First-principles data

When TiNbMoPd (P4mm) is calculated with DFT (r2SCAN), the Fermi-level density of states is 0.77 per eV per atom.

When HfFeSi2 (Pnma) is calculated with DFT (r2SCAN), the Fermi-level density of states is 0.19 per eV per atom.